Q: What does r2SCAN+rVV10 give for the reaction O-BF2* + H2O → O-BF(OH)* + HF (co-reactant's ligand exchange; following O-H* + BF3 → O-BF2* + HF; the grafted B is bonded to one O of the surface) on SiO2(101) (α-cristobalite, 4.9 single silanols/nm²) (cell area 1.63 nm²) (remark: this method missed its lab check on barriers)?
A: The activation barrier (from the adsorbed state) is 0.76 eV, the transition-state energy (relative to the separated reactants) is -0.19 eV, the reverse barrier (from the adsorbed products) is 0.28 eV and the overall barrier (largest rise from any state to a later one, desorption included) is 1.02 eV.